DFT results

r²SCAN gives Cr7Ga3 (space group C2/m, no. 12) (+4.5% [010] uniaxial strain) (remark: doubtful) a N(E) within ~0.2 eV of EF of 0.218 states/eV per atom, a spin polarisation in the vicinity of the Fermi level of -22.13 % and a largest on-site spin moment of 2.973 μ_B.
MS-B86bl gives Ba2Ga3Ge (space group Imm2) (on the lattice of Ba2Si3Ge) a N(E) within ~0.2 eV of EF of 0.626 states/eV per atom.
HSE06 predicts that MgTaAu6 (space group P4/mmm, no. 123) (+1.2% equibiaxial strain in (100)) has a N(E) within ~0.2 eV of EF of 0.385 states/eV per atom, an E_strain of -0.553 meV/atom and a mean in-plane stress (negative in compression) of -0.080 GPa.
WC gives LaCoSi (space group P4/nmm, no. 129) a N(E) within ~0.2 eV of EF of 0.503 states/eV per atom, a spin polarisation in the vicinity of the Fermi level of 37.90 % and a largest on-site spin moment of 0.376 μ_B.
vdW-DF-cx gives ZrIr6Al (space group P4/mmm, no. 123) (+1% [001] uniaxial strain) a N(E) within ~0.2 eV of EF of 0.878 states/eV per atom.
HSE06 gives MnP-type NiSi (space group Pnma, no. 62) (+5.4% [001]/[100] shear strain) a N(E) within ~0.2 eV of EF of 0.184 states/eV per atom.
r²SCAN gives VCr5RhNi (space group P1, no. 1) (constrained to the Ta5VRhNi lattice) (remark: doubtful) a N(E) within ~0.2 eV of EF of 1.042 states/eV per atom, a spin polarisation in the vicinity of the Fermi level of 27.35 % and a largest on-site spin moment of 3.410 μ_B.
r²SCAN+D3(BJ) gives HfTaSe4 (space group P-3m1) (on the lattice of TaPtSe4) a N(E) within ~0.2 eV of EF of 0.395 states/eV per atom.
PBEsol gives SnZn3 (space group Pm-3m) a N(E) within ~0.2 eV of EF of 0.372 states/eV per atom, a G_Hill of 8.25 GPa, a modulus of elasticity (Hill average) of 23.79 GPa, a second-order elastic constant C11 of 98.73 GPa, a second-order elastic constant C12 of 52.98 GPa and a second-order elastic constant C44 of 3.48 GPa.
r²SCAN-L predicts that La2TiZnAs2O2 (space group P-4m2) has a N(E) within ~0.2 eV of EF of 0.529 states/eV per atom.
PBEsol predicts that CdGaPTe (space group R3m, no. 160) has a N(E) within ~0.2 eV of EF of 0.062 states/eV per atom.
optB88-vdW predicts that HgSn3TeSe3 (space group Amm2, no. 38) has a N(E) within ~0.2 eV of EF of 0.234 states/eV per atom.
PBEsol+SOC predicts that Co2NiSn (space group P4/mmm, no. 123) has a N(E) within ~0.2 eV of EF of 1.315 states/eV per atom, a largest on-site spin moment of 1.010 μ_B and a maximum magnitude of the site-projected orbital moment of 0.061 μ_B.
SCAN+rVV10 gives Ni2CoAl3 (space group P4/mmm, no. 123) a N(E) within ~0.2 eV of EF of 0.420 states/eV per atom.
r²SCAN predicts that RuNiCu3Al5 (space group P4mm, no. 99) has a N(E) within ~0.2 eV of EF of 0.205 states/eV per atom, a G_Hill of 86.24 GPa, a modulus of elasticity (Hill average) of 218.7 GPa, a second-order elastic constant C11 of 232.4 GPa, a second-order elastic constant C12 of 131.0 GPa and a second-order elastic constant C13 of 115.5 GPa.
vdW-DF-cx gives Y6Ga2N (space group Fm-3m, no. 225) a N(E) within ~0.2 eV of EF of 0.658 states/eV per atom.